[r2SCAN+D4] ZnGeTe₂ (space group Pnma): formation energy from the elements = -0.23 eV per atom